DFT results

crystal  symmetry  case  functional  remark  result
ScCoFeGe2  I-4m2  -  r2SCAN+rVV10  -  density of states within about 0.4 eV of the Fermi level 0.640 states/eV per atom
iron nickel selenide FeNiSe$_4$  P2$_1$/c, monoclinic  (010) surface plane, 11.6 Å film  r²SCAN  doubtful: it includes the strain energy of another functional's geometry  surface energy 0.51 J/m2
iron nickel rhodium sulfide FeNiRh$_4$S$_8$  F$\bar{4}$3m, cubic  -  PBEsol+DMFT  -  largest lasting moment of a d shell in the paramagnet 1.337 μB; largest instantaneous moment of a d shell 2.177 μB; mass enhancement of the quasiparticles 1.706
MgPo  F-43m  -  GGA-PBEsol  -  bulk modulus 31 GPa
Bi$_5$SbS$_4$Te$_5$  Cm, monoclinic  $\mathrm{Ge_{Bi}}$ (site 2 of 5), 10% Ge  HSE06+D3(BJ)  -  calculated widest gap near the Fermi level 0.586 eV; calculated gap between filled and empty levels 0.000 eV
PtAgCuAl3  Pmm2  neutral Pt-on-Ag antisite, 24-atom cell, from the pure elements  AM05  doubtful: it includes the strain energy of another functional's geometry  formation energy -0.82 eV
intermetallic NbRhNi  Amm2, orthorhombic  (100) surface plane, 13.5 Å film  r2SCAN+rVV10  -  surface energy 2.81 J/m2
intermetallic BaSrHgSn  F$\bar{4}$3m, cubic  neutral $\mathrm{Ba_{Hg}}$, 32-atom cell  r²SCAN  doubtful: the moment doesn't fit the electron count, so bands are partly filled on this k-mesh  calculated widest gap near the Fermi level 0.393 eV; calculated gap between filled and empty levels 0.000 eV